With r2SCAN+rVV10, we obtain for inverse perovskite InTi3N a calculated energy separation between the highest filled and lowest empty states of 0.000 eV.

With optB86b-vdW, we obtain for a tellurium substitutional on selenium (Te_Se) (site 2 of 5) in Sn2Zr2S3Se5 (P3m1) (1 in 20) a calculated energy separation between the highest filled and lowest empty states of 0.040 eV.